C (Fd-3m), Be on C's site next to interstitial C by HSE06 (remark: Be_C–C_i(0) has rearranged away from the named sites) -> binding energy (positive if they attract) (Be_C(-1) + C_i(+1) → Be_C–C_i(0)) 6.22 eV
monoclinic HfO2 (P21/c), Ba on Hf's site next to Sr on Hf's site by HSE06 (remark: the host may rearrange around Ba_Hf–Sr_Hf(0); the host may rearrange around Ba_Hf(0); the host may rearrange around Sr_Hf(0)) -> binding energy (positive if they attract) (Ba_Hf(0) + Sr_Hf(0) → Ba_Hf–Sr_Hf(0)) 1.79 eV
c-indium oxide, Zr_In-Ge_In by r2SCAN -> binding energy (positive if they attract) (Ge_In(+1) + Zr_In(+1) → Ge_In–Zr_In(+2)) -0.29 eV
beta-silicon nitride (P63/m), O_i-P_Si by PBE0 -> binding energy (positive if they attract) (P_Si(+1) + O_i(0) → P_Si–O_i(+1)) -0.05 eV, binding energy (positive if they attract) (P_Si(+1) + O_i(-1) → P_Si–O_i(0)) 1.14 eV
IGZO (P2/m), v_In-Si_Ga, alloy with ordered site occupancy by HSE06 (remark: Si_Ga–v_In(0) can rearrange into a lower defect; Si_Ga–v_In can rearrange into a lower defect; the host may rearrange around v_In(0)) -> binding energy (positive if they attract) (between neutral defects) 1.98 eV
anatase titanium dioxide, N_O-Al_Ti by r2SCAN (remark: Al_Ti–N_O(+6) may not be converged; the host may rearrange around N_O(+7); N_O(+7) may not be converged) -> binding energy (positive if they attract) (Al_Ti(-1) + N_O(+7) → Al_Ti–N_O(+6)) 1.83 eV
HfZrO4 (Pc), Al on Zr's site next to Mg on Hf's site, an ordered alloy by HSE06 (remark: Al_Zr–Mg_Hf can rearrange into a lower defect) -> binding energy (positive if they attract) (Fermi level at mid-gap) -0.08 eV, binding energy (positive if they attract) (Fermi level at the conduction band's bottom) -0.08 eV
2H-MoS2 (P63/mmc), F on S's site next to Nb on Mo's site by r2SCAN -> binding energy (positive if they attract) (F_S(+1) + Nb_Mo(-1) → F_S–Nb_Mo(0)) 0.80 eV, binding energy (positive if they attract) (F_S(0) + Nb_Mo(-1) → F_S–Nb_Mo(-1)) 0.33 eV
wurtzite AlN (P63mc), Be on Al's site next to Ca on Al's site by r2SCAN -> binding energy (positive if they attract) (Be_Al(0) + Ca_Al(0) → Be_Al–Ca_Al(0)) 0.53 eV, binding energy (positive if they attract) (Be_Al(-1) + Ca_Al(0) → Be_Al–Ca_Al(-1)) 0.60 eV, binding energy (positive if they attract) (Be_Al(-1) + Ca_Al(-1) → Be_Al–Ca_Al(-2)) -0.42 eV
alpha-alumina, Zr_Al-C_O by r2SCAN (remark: C_O–Zr_Al(+7) has rearranged away from the named sites; C_O–Zr_Al(+7) may not be converged; the host may rearrange around C_O–Zr_Al(+7); C_O(+6) may not be converged) -> binding energy (positive if they attract) (C_O(+6) + Zr_Al(+1) → C_O–Zr_Al(+7)) -2.65 eV
wurtzite gallium nitride (P63mc), N_i-Sc_Ga by r2SCAN -> binding energy (positive if they attract) (Sc_Ga(0) + N_i(+2) → Sc_Ga–N_i(+2)) 0.31 eV, binding energy (positive if they attract) (Sc_Ga(0) + N_i(+1) → Sc_Ga–N_i(+1)) 0.18 eV, binding energy (positive if they attract) (Sc_Ga(0) + N_i(0) → Sc_Ga–N_i(0)) 0.79 eV, binding energy (positive if they attract) (Sc_Ga(0) + N_i(-1) → Sc_Ga–N_i(-1)) 1.00 eV
zinc blende SiGe, O_i-F_i, alloy with ordered site occupancy by r2SCAN (remark: F_i(+1) can rearrange into a lower defect; F_i can rearrange into a lower defect) -> binding energy (positive if they attract) (F_i(+1) + O_i(0) → F_i–O_i(+1)) 0.74 eV
alpha-tin monoxide (P4/nmm), H_i-Na_Sn by r2SCAN -> binding energy (positive if they attract) (Na_Sn(-1) + H_i(+1) → Na_Sn–H_i(0)) 0.54 eV
CuAu-type GaInAs2, v_As-Si_In, alloy with ordered site occupancy by HSE06 (remark: the host may rearrange around Si_In–v_As(0)) -> binding energy (positive if they attract) (Fermi level at the conduction band's bottom) -0.33 eV, binding energy (positive if they attract) (between neutral defects) -0.33 eV
cubic calcium fluoride, v_F-Y_Ca by HSE06 (remark: the host may rearrange around Y_Ca(-1)) -> binding energy (positive if they attract) (Fermi level at the conduction band's bottom) -0.04 eV
zinc blende boron nitride, H_i-Mg_B by HSE06 -> binding energy (positive if they attract) (Fermi level at the valence band's top) 1.14 eV, binding energy (positive if they attract) (Fermi level at mid-gap) 1.82 eV, binding energy (positive if they attract) (Fermi level at the conduction band's bottom) 0.12 eV, binding energy (positive if they attract) (between neutral defects) 5.12 eV